C16H14O6 in Pba2 by r2SCAN+rVV10 => electron effective mass 6.80 m_e
CaAg2CrF8 in P2/m, no. 10 by r2SCAN+U => mean Bader basin volume (Ag) 17.3 Å³, mean Bader basin volume (Ca) 12.3 Å³, mean Bader basin volume (Cr) 7.5 Å³, mean Bader basin volume (F) 14.4 Å³
Hf5Fe4Co in P4/mmm, no. 123 by r2SCAN => largest spin moment within a sphere 1.34 μB
Cs2GaNpBr6 in C2/m by r2SCAN+rVV10 => electron effective mass 43.00 m_e